Computed values

compound & theory & calculated EP at the smallest direct gap [eV] \\
\hline
Sr₂MgGe₂O₇ melilite & DFT-r2SCAN & 3.95 \\